According to r2SCAN+rVV10, the reaction HfCl4 → HfCl3* + Cl* at a full inhibitor layer of thiophene (bound by thiophene → C4H4S*; 2.5 per nm²), less one molecule per cell, on clean (0001) facet of Ru (lateral cell area: 1.57 nm²) (remark: an unconfirmed saddle) has a Hf–Cl distance of the forming or breaking bond in the activated complex of 4.41 Å, a Hf–Ru distance of the forming or breaking bond in the activated complex of 2.63 Å and a Cl–Ru distance of the forming or breaking bond in the activated complex of 2.41 Å.
At the r2SCAN+rVV10 level, the reaction HfCl4 → HfCl3* + Cl* at a full inhibitor layer of 3-hexyne (bound by hexyne → C6H9* + ½ H2; 3.4 per nm²) on clean (110) facet of W (lateral cell area: 1.48 nm²) shows a Hf–Cl distance of the forming or breaking bond in the activated complex of 3.20 Å and a Cl–W distance of the forming or breaking bond in the activated complex of 2.49 Å.
At the r2SCAN+rVV10 level, the reaction HfCl4 → HfCl3* + Cl* at a full inhibitor layer of aniline (bound by aniline → C6H6N* + ½ H2; 4.3 per nm²), less one molecule per cell, on clean NiAl(110) surface (lateral cell area: 0.92 nm²) shows a Hf–Cl distance of the forming or breaking bond in the activated complex of 3.27 Å and a Cl–Ni distance of the forming or breaking bond in the activated complex of 2.91 Å.
According to r2SCAN+rVV10, the reaction HfCl4 → HfCl3* + Cl* at a full inhibitor layer of aniline (bound by aniline → C6H6N* + ½ H2; 3.9 per nm²) on bare Cu(100) (1.01 nm² cell) (remark: the inhibitors move aside, over an unknown barrier) has a Hf–Cl distance of the forming or breaking bond in the activated complex of 3.46 Å and a Cl–Cu distance of the forming or breaking bond in the activated complex of 2.67 Å.
At the r2SCAN+rVV10 level, the reaction HfCl4 → HfCl3* + Cl* at a full inhibitor layer of acetic acid (bound by AcOH + OH* → C2H3O2* + H2O; 3.8 per nm²), less one molecule per cell, on model ruthenium native oxide, disordered RuO$_2$ on Ru(0001), OH density 3.8 per nm² (lateral cell area: 1.57 nm²) (remark: one patch of a glass that a learned potential made; the reference layer relaxed to a lower form) shows a Hf–Cl distance of the forming or breaking bond in the activated complex of 3.16 Å and a Cl–Ru distance of the forming or breaking bond in the activated complex of 2.41 Å.
According to r2SCAN+rVV10, the reaction HfCl4 → HfCl3* + Cl* at a full inhibitor layer of (dimethylamino)trimethylsilane (bound by SiMe3(NMe2) → SiC5H14N* + ½ H2; 2.0 per nm²), less one molecule per cell, on clean (110) facet of Mo (lateral cell area: 1.54 nm²) has a Hf–Cl distance of the forming or breaking bond in the activated complex of 2.98 Å and a Cl–Mo distance of the forming or breaking bond in the activated complex of 2.87 Å.